TASK on r²SCAN geometries gives R3m InGaZnO4 with 11.1% of the Zn atoms replaced by Re (1.4×10²¹ cm⁻³) (crystal whose Ga and Zn sit in distinct layers, charge-neutral dopants in a periodic supercell, lattice of the undoped host from r2SCAN, local symmetry 1, spin-orbit omitted) (remark: the same calculation in HSE06 missed its lab check; another form is close in energy, and other methods may prefer it) a Fermi level above the valence band edge of 3.985 eV, a rise of the absorption edge of 1.308 eV, an optical effective mass of the electrons of 0.495 m_e and a unscreened plasma energy of 1.95 eV.
r2SCAN gives Si:MgZnO2 (Pmc2₁) at [Si] = 6.6×10²⁰ cm⁻³, i.e. 3.12% of the Mg sites (ordered-alloy model without spin-orbit coupling, periodic arrangement of neutral dopant atoms, undoped bulk r2SCAN cell dimensions) (remark: the same calculation in HSE06 missed its lab check; the Fermi level is uncertain) a Fermi level above the valence band edge of 3.648 eV and a rise of the absorption edge of 1.003 eV.
TASK on r²SCAN geometries gives wurtzite CdS (P63mc) with Ga on 2.78% of the Cd sites (5.5×10²⁰ cm⁻³) (periodic array of neutral dopants, at the undoped r2SCAN+rVV10 lattice, no spin-orbit coupling) (remark: the same calculation in HSE06 missed its lab check) a Fermi level above the valence band edge of 3.465 eV, a rise of the absorption edge of 0.808 eV, an optical effective mass of the electrons of 0.415 m_e and a unscreened plasma energy of 1.36 eV.
r2SCAN predicts that GaAlAs2 (space group P-4m2) with 12.5% of the Ga atoms replaced by Si (1.4×10²¹ cm⁻³) (ordered-alloy model without spin-orbit coupling, periodic arrangement of neutral dopant atoms, undoped bulk r2SCAN cell dimensions) (remark: the same calculation in HSE06 missed its lab check; the sampled k-points may miss some valleys) has a Fermi level above the valence band edge of 1.882 eV, a rise of the absorption edge of 0.387 eV, an optical effective mass of the electrons of 0.368 m_e and a unscreened plasma energy of 2.26 eV.
r2SCAN gives F-43m BAs with [Te_As] = 2.3×10²¹ cm⁻³ (6.25% of As sites) (periodically doped with neutral impurities, r2SCAN cell parameters from before doping, excluding SOC) (remark: the same calculation in HSE06 missed its lab check) a Fermi level above the valence band edge of 1.737 eV, an optical effective mass of the electrons of 0.407 m_e and a unscreened plasma energy of 2.78 eV.
TASK on r²SCAN geometries gives α-Ga2O3 (R-3c) with Ta/(Ta+Ga) = 3.12% (1.3×10²¹ cm⁻³) (dopants neutral and periodically arranged, cell fixed at undoped r2SCAN, Wyckoff site symmetry 1, no SOC) (remark: the same calculation in HSE06 missed its lab check; another form is close in energy, and other methods may prefer it; dopant states pin the Fermi level, so the carrier count is an estimate) a Fermi level above the valence band edge of 5.546 eV.
r2SCAN gives Zn2SnO4 (P4122) with Sb on 6.25% of the Sn sites (7.7×10²⁰ cm⁻³) (periodic array of neutral dopants, at the undoped r2SCAN lattice, no spin-orbit coupling) (remark: the same calculation in HSE06 missed its lab check) a Fermi level above the valence band edge of 2.904 eV, a rise of the absorption edge of 0.894 eV, an optical effective mass of the electrons of 0.400 m_e and a unscreened plasma energy of 1.63 eV.
r2SCAN predicts that Zn2SnO4 (P4122) with Al on 3.12% of the Zn sites (7.7×10²⁰ cm⁻³) (periodic array of neutral dopants, site beside 6 O, at the undoped r2SCAN lattice, no spin-orbit coupling) (remark: the same calculation in HSE06 missed its lab check) has a Fermi level above the valence band edge of 2.936 eV, a rise of the absorption edge of 0.926 eV, an optical effective mass of the electrons of 0.402 m_e and a unscreened plasma energy of 1.63 eV.
HSE06 on r²SCAN geometries predicts that anatase TiO2 (I41/amd) with F on 3.12% of the O sites (1.8×10²¹ cm⁻³) (periodic array of neutral dopants, at the undoped r2SCAN lattice, no spin-orbit coupling) (remark: this method missed its lab check) has a Fermi level above the valence band edge of 4.130 eV, an optical effective mass of the electrons of 0.988 m_e and a unscreened plasma energy of 1.60 eV.